DFT results

With r²SCAN+rVV10, we obtain for single Nb atom on free-standing ML h-BN with an B-rich 5-7 tilt grain boundary (B-B bonds, misorientation 21.8°) (at the energy maximum along the penetration reaction coordinate) an out-of-plane position relative to the sheet center plane of 0.21 Å, a Nb Bader charge of 1.38 e, a Hirshfeld spin moment of Nb of 0.82 μB, a N↑ − N↓ of 1 μB, a nearest-neighbour Nb–N distance of 1.97 Å and a nearest-neighbour Nb–B distance of 2.04 Å.
With B2GP-PLYP-D3(BJ)//ωB97X-D3(BJ), we obtain for gaseous Co(tBu-dad) (name: (1,4-di-tert-butyl-1,4-diazabutadiene)cobalt) (remark: not checked against measurements; a ground state's spin is unsure) an adiabatic IE of 5.19 eV, an electron affinity E(optimized neutral) − E(optimized anion) of 0.63 eV and an anion vertical electron detachment energy (VEDE) of 0.77 eV.
Calculations on the reaction HfCp(NMe2)3 → C11H22HfN3* + H* (by C-H scission; HfCp(NMe2)3 = (cyclopentadienyl)tris(dimethylamido)hafnium) at a full inhibitor layer of butylphosphonic acid (bound by BuPO3H2 → PC4H10O3* + ½ H2; 5.4 per nm²), less one molecule per cell, on bare Cu(111) slab (10 Pa gas pressure, 1.48 nm² cell) with transition-state theory on rev-vdW-DF2//r²SCAN+rVV10 (remark: not checked against measurements; a surface atom is drawn up, over an unknown barrier; from a constrained structure, not a true saddle; the final products' energy is unknown; the inhibitors move aside, over an unknown barrier; the reference layer relaxed to a lower form; with estimated vibrations) yield a log10 of the net rate per site in s⁻¹ at 150 °C, ignoring competing reactions of -31.0, a log10 of the net rate per site in s⁻¹ at 250 °C, ignoring competing reactions of -25.6 and a log10 of the net rate per site in s⁻¹ at 350 °C, ignoring competing reactions of -21.9.
Calculations on cleavage of Ti(CH3)Cl* into TiCl* and CH3* on γ-TiAl(110) terminated by Al with optB88-vdW//rev-vdW-DF2 (remark: the same calculation in rev-vdW-DF2 missed its lab check) yield an intrinsic activation energy of the surface step, from the adsorbed reactant of 1.05 eV.